Computed values

Calculations on Na3Fe2S4 (Cmmm) with the learned potential PET-OMATPES yield an energy of the lowest-lying other structure found minus that of the crystal (machine-learning interatomic potential at its own optimised geometries) of -40 meV per atom.